[r²SCAN+rVV10 shifted to the HSE06 gap] monoclinic K2NpO2Br4 (C2/m): RI (long-wavelength limit) = 1.80, high-frequency relative permittivity = 3.24, n(589 nm) = 1.85, birefringence Δn at long wavelengths = 0.102, Δn at 589 nm = 0.152, Abbe value = 18